DFT results

hydroxylated monoclinic HfO2(-111), with 2.3 terminal OH and 2.3 bridging OH per nm², surface Hf atom (bonded to 6 O, and to O of the adsorbate; 1.9 Å below the adsorbate-free surface's top heavy atom; one of 2 alike) beside intact adsorbed tricarbonyl(2,3-dimethylbutadiene)ruthenium, coverage 0.76 per nm²; r2SCAN ΔSCF on r2SCAN+rVV10 geometries (remark: its lab check passed, but had no case like this; less sure for a transition metal in a compound); Hf 4f7/2 binding energy shift relative to the substrate peak: 0.15 eV; initial-state term of ΔE_B(Hf 4f7/2) relative to the substrate line: 0.12 eV; ΔBE_final(Hf 4f7/2) vs. substrate peak: 0.03 eV